formula, space group, system, method, result
GaAlP2, P-4m2, -, GGA-PBEsol, volume 20.3 Å³ per atom
CdMg3Se2S2, Cm, 1 + 1 superlattice, PBE+D4, formation energy -1.19 eV per atom